DFT results

When the etch step (*O)2SiF2 + HF(g) → (*O)SiF3 + *OH (HF breaking the Si-O back bond; once the site has reacted with 2 HF) on bare α-quartz SiO2(0001), closed by siloxane bridges (1.44 nm² cell) is calculated with r²SCAN+rVV10, the length of the newly formed Si–F bond in the product is 1.56 Å and the length of the newly formed O–H bond in the product is 0.96 Å.
When the etch step (*Si)(*SiF)SiF2 + F2(g) → (*SiF)SiF3 + *SiF (F2 breaking the Si-Si back bond; once the site has reacted with 1 F2) on F-Si(110) surface with each top Si atom singly terminated (periodic slab with a lateral area of 1.25 nm²) is calculated with r²SCAN+rVV10, the shorter of the two new Si-F bond lengths in the product is 1.58 Å and the length of the longer of the two newly formed Si-F bonds in the product is 1.62 Å.